First-principles data

crystal  case  functional  remark  band composition (share of the assigned motion) [%]
low-cristobalite SiO2(101) (single-silanol coverage: 4.9 nm⁻²)  band of the bend of OH bonded to Hf and Si (one mode per cell) at the reacting site after the step La-O-H* + HfCl4 → La-O-HfCl3* + HCl (earlier: LaCp3 binds at O-H and loses Cp as CpH, then H2O replaces the grafted group's Cp with OH, releasing CpH (twice)), 1.6 nm² cell  r²SCAN+rVV10  the product may have lower forms  79